Simulation summary

Q: What does HSE06+D3(BJ) give for pyrophyllite dehydroxylate (Al₂Si₄O₁₁)?
A: The calculated band gap is 6.12 eV.

Task: estimate the DFT (LDA) result for WPtNi (I4mm).
Answer: density of states within about 0.2 eV of the Fermi level 0.862 states/eV per atom and mean Fermi velocity 3.874 10⁵ m/s

Task: estimate the DFT (r2SCAN) result for a (110)-oriented surface of AlCr₅ (P4/mmm) (film 4.1 angstroms in thickness) (remark: doubtful).
Answer: work function 4.60 eV

Q: What does HSE03 give for an isolated sheet of GdTe₃ (Cmcm) (2L)?
A: The largest spin moment on one atom is 7.098 μB.